- Sr2SeS [P4/mmm, #123]: AM05 mixing energy relative to SrS and SrSe in the Fm-3m structure 13.98 meV/atom